Simulation summary

In2O3 with an amorphous structure, In atom (bonded to 5 O; 2.82 Å from the defect) at interstitial H (charge -1; as a hydroxyl; nearest metals In at 2.5 Å, In at 2.5 Å, In at 2.6 Å, In at 2.8 Å and In at 2.8 Å) | LAK on r2SCAN geometries (remark: such values missed their lab check, which had only other elements; a learned potential made the glass; it may ionize in a larger cell; metals trap two of the electrons, and in HSE06 such forms are almost never as stable as charge +1; includes a lasting rearrangement of the glass) | ¹¹⁵In NQCC (C_Q) 123 MHz
H-terminated Si(110) (one H per surface Si atom), etch step (*Si)(*SiH)2SiH + HF(g) + H2O(g) → (*Si)(*SiH)2SiF + H2(g) + H2O(g) (HF replacing H, with H2O as the proton's relay), 1.25 nm² surface cell | HSE06-D3(BJ)//r2SCAN+rVV10 (remark: its k-points omit Γ, so the gap may be too wide) | lowest unoccupied eigenvalue of the reacted slab, referenced to the vacuum level, with no gas-phase products present -3.18 eV